DFT results

Formula	Space group	Functional	Computed smallest valence-to-conduction band separation at the same k-point [eV]
Li2MgGeTe4	I-4, no. 82	hybrid DFT (HSE06)	2.14
BeB2S4	I-42m, no. 121	hybrid DFT (HSE06)	2.67